Calculated properties

r2SCAN meta-GGA run on Ag3Ga2InSe6 [C2/m], +3% axial strain in the [100] direction (remark: doubtful: the cells may differ in a second way, such as a distortion that only some of them made, so their differences needn't come from the stated change) finished: unit cell dimension b = 11.38 Å, lattice parameter c = 6.872 Å, mean NN distance = 2.625 Å, smallest first-neighbour distance of silver = 2.636 Å, maximum first-shell Ag–neighbour separation r_max = 3.007 Å, average Poisson strain = -0.628 %